Simulation summary

1. SrMg2Sb2O8 (P-3): PBEsol (remark: doubtful) hole effective mass (harmonic mean over directions) 6.123 mₑ
2. AuCoF6 (P-1): r²SCAN hole effective mass (harmonic mean over directions) 2.824 mₑ, max. atomic spin moment ms 3.031 Bohr magnetons
3. SnPbSi4Ge6 (C2): r²SCAN hole effective mass (harmonic mean over directions) 0.094 mₑ, G_VRH 50.33 GPa, E_VRH 121.8 GPa, enthalpy of mixing ΔH_mix from the C2221 end members SnSi2Ge3 and PbSi2Ge3 0.961 meV atom⁻¹, Poisson's ratio (Voigt–Reuss–Hill average) 0.211, longitudinal sound velocity vl (polycrystalline) 5.197 km s⁻¹
4. BaMgAsH (P3m1): TASK hole effective mass (harmonic mean over directions) 0.701 mₑ